compound; space group; system; functional; result
PSU; P4/nmm, no. 129; bromine dopant on a sulfur site, 25% Br; mBEEF; "density of states N(E) averaged over approximately EF ± 0.4 eV 1.262 states/eV per atom; spin polarization near EF 82.34 %; total magnetization of the cell 10.27 μ_B; max. atomic spin moment ms 2.519 μ_B"
Ag₆SbSn; P4/mmm, no. 123; -; HSE; density of states N(E) averaged over approximately EF ± 0.4 eV 0.239 states/eV per atom
LaMg₂Pt₂; P2/m, no. 10; -; HSE; density of states N(E) averaged over approximately EF ± 0.4 eV 0.422 states/eV per atom
Sc4Rh2PdZn; R-3m; Zr substituting for Sc (next to 1 Pd, 4 Rh and 3 Zn), 1 in 16; r²SCAN+SOC; density of states N(E) averaged over approximately EF ± 0.4 eV 0.573 states/eV per atom
CuIn₂PdSn₄; P2/m, no. 10; -; GGA-PBEsol; density of states N(E) averaged over approximately EF ± 0.4 eV 0.446 states/eV per atom
Ge₄Ta₃Ti₃; C2, no. 5; neutral titanium vacancy (site 1 of 2), 30-atom cell; GGA-PBEsol; density of states N(E) averaged over approximately EF ± 0.4 eV 0.499 states/eV per atom
Sc3Rh2In4; P-6; Cd substituting for In (12-fold site), 1 in 12; r²SCAN; density of states N(E) averaged over approximately EF ± 0.4 eV 0.519 states/eV per atom
LaNiPt₄; P3̄1m, no. 162; -; HSE; density of states N(E) averaged over approximately EF ± 0.4 eV 0.531 states/eV per atom